When FeCoAl4O8 [F-43m] (on the lattice of CdCoAl4O8) is calculated with DFT-r2SCAN, the density of states within about 0.4 eV of the Fermi level is 0.240 states/eV per atom, the spin polarisation near the Fermi level is -100 % and the largest spin moment on one atom is 3.429 μB.

We ran r2SCAN+rVV10 on NbSn4S8Se2 [P3m1, no. 156] (+4.5% shear deformation between [11-20] and [0001]) and found that its density of states within about 0.4 eV of the Fermi level is 0.154 states/eV per atom, its energy relative to the unstrained cell is 1.506 meV/atom and its shear stress is 0.460 GPa.

When Y5Ti3Sb8 [R-3m, no. 166] is calculated with DFT-r2SCAN, the density of states within about 0.4 eV of the Fermi level is 0.635 states/eV per atom.

We ran GAM on Mo3GaC2 [P63/mmc, no. 194] and found that its density of states within about 0.4 eV of the Fermi level is 0.681 states/eV per atom.

When tungsten violet oxide [P2/m, no. 10] is calculated with optB86b-vdW, the density of states within about 0.4 eV of the Fermi level is 0.190 states/eV per atom.

We ran DFT (LDA) on HfZr2Ni4As4 [Pm, no. 6] and found that its density of states within about 0.4 eV of the Fermi level is 0.407 states/eV per atom.

When Zr6AlGa2N3 [C2/m, no. 12] is calculated with DFT-PBEsol, the density of states within about 0.4 eV of the Fermi level is 0.375 states/eV per atom.

We ran DFT-PBEsol on Mn16PbGe [C2/m, no. 12] and found that its density of states within about 0.4 eV of the Fermi level is 1.224 states/eV per atom, its shear modulus (Hill average) is 107.8 GPa, its Young's modulus (Hill average) is 282.8 GPa, its Poisson's ratio (Hill average) is 0.312, its longitudinal speed of sound in a polycrystal is 6.438 km/s and its transverse speed of sound in a polycrystal is 3.364 km/s.

When Ta3WTi2C6 [P-3m1, no. 164] (+0.5% uniaxial strain parallel to [11-20]) is calculated with DFT-r2SCAN, the density of states within about 0.4 eV of the Fermi level is 0.317 states/eV per atom, the energy relative to the unstrained cell is 0.438 meV/atom and the uniaxial stress, positive in tension is 2.488 GPa.

When Sc2FeZn4Ge2 [I4/mmm, no. 139] (ferromagnetic (101) sheets with alternating magnetization) is calculated with DFT-HSE06, the density of states within about 0.4 eV of the Fermi level is 0.269 states/eV per atom and the largest spin moment on one atom is 2.855 μB.

We ran DFT-r2SCAN on W5S6 [P-31c] and found that its density of states within about 0.4 eV of the Fermi level is 0.527 states/eV per atom.

We ran rVV10 on Mn2FePd9 [P-3m1] (on the lattice of Mn2FeNi9) and found that its density of states within about 0.4 eV of the Fermi level is 0.883 states/eV per atom, its spin polarisation near the Fermi level is 16.76 % and its largest spin moment on one atom is 3.219 μB.

We ran rVV10 on NbSn3SSe7 [P3m1, no. 156] and found that its density of states within about 0.4 eV of the Fermi level is 0.278 states/eV per atom, its shear modulus (Hill average) is 19.58 GPa, its Young's modulus (Hill average) is 49.82 GPa, its elastic constant C11 is 102.5 GPa, its elastic constant C12 is 29.89 GPa and its elastic constant C13 is 17.03 GPa.

When Ba4TiRu3O12 [R-3m] (at 7.5 GPa) is calculated with DFT-r2SCAN (remark: doubtful: the average over energy may be far from the value at the Fermi level itself, and can even change the other way), the density of states within about 0.4 eV of the Fermi level is 0.298 states/eV per atom and the spin polarisation near the Fermi level is -53.57 %.

We ran vdW-DF-C09 on Ni2CuAuS8 [C2/m, no. 12] and found that its density of states within about 0.4 eV of the Fermi level is 0.445 states/eV per atom.

When NiZnAs [Pmn21, no. 31] is calculated with revTPSS, the density of states within about 0.4 eV of the Fermi level is 0.415 states/eV per atom.

When Ag2Sb2MnSe6 [C2/m, no. 12] is calculated with DFT-PBEsol, the density of states within about 0.4 eV of the Fermi level is 0.336 states/eV per atom, the spin polarisation near the Fermi level is 43.88 % and the largest spin moment on one atom is 3.418 μB.

When HfMo2S8 [C2/m] is calculated with DFT-HSE06, the density of states within about 0.4 eV of the Fermi level is 0.070 states/eV per atom.

We ran DFT-PBEsol on μ-Nb6Co7 [R-3m, no. 166] (+1% uniaxial strain parallel to [0001]) and found that its density of states within about 0.4 eV of the Fermi level is 1.295 states/eV per atom, its spin polarisation near the Fermi level is -0.71 %, its energy relative to the unstrained cell is 1.336 meV/atom and its uniaxial stress, positive in tension is 3.015 GPa.

We ran mTASK on NiPdAu2In [P3m1, no. 156] and found that its density of states within about 0.4 eV of the Fermi level is 0.536 states/eV per atom.

We ran DFT-PBEsol on Sr3Ag2Zn2P4 [P-3m1, no. 164] (-2.4% (10-10) biaxial strain) and found that its density of states within about 0.4 eV of the Fermi level is 0.089 states/eV per atom, its energy relative to the unstrained cell is 10.84 meV/atom and its mean in-plane stress, positive in tension is -3.374 GPa.

We ran DFT-r2SCAN on Mo6Al7 [R-3m] (+2% uniaxial strain along [0001], other dimensions held) and found that its density of states within about 0.4 eV of the Fermi level is 0.553 states/eV per atom, its energy relative to the unstrained cell is 6.627 meV/atom and its uniaxial stress, positive in tension is 7.099 GPa.

When Mg6RhPt5 [Cmmm] (-4.5% uniaxial strain along [010], other dimensions held) is calculated with DFT-PBEsol, the density of states within about 0.4 eV of the Fermi level is 0.257 states/eV per atom, the energy relative to the unstrained cell is 23.01 meV/atom and the uniaxial stress, positive in tension is -11.28 GPa.

When Ni3PdPt4Pb4 [I4mm, no. 107] (-3% (100) biaxial strain) is calculated with TM, the density of states within about 0.4 eV of the Fermi level is 0.716 states/eV per atom.